First-principles data

ordered Fr4Zr0.5Ti0.5Te4 (space group Amm2) / DFT (r2SCAN) / enthalpy of formation: -1.21 eV atom⁻¹
Ni4Pt4Cu (space group I4/mmm) / DFT (r2SCAN) / N(E) within ~0.2 eV of E_F: 1.101 states/eV per atom / spin polarization near the Fermi level: -66.15 % / maximum site-projected spin moment: 0.841 μ_B
Sn3S (space group Pmm2), (001)-plane biaxial strain: +1% / hybrid DFT (HSE06) (remark: doubtful: the k-mesh, or the interpolation on it, may be too coarse) / N(E) within ~0.2 eV of E_F: 0.291 states/eV per atom / average Fermi velocity: 9.790 10⁵ m/s
MgLaIrGe2 (space group C2) / hybrid DFT (HSE06) (remark: doubtful: it includes the strain energy of another functional's geometry) / relative energy E_rel (reference: I-4m2 ordering): 5.626 meV per atom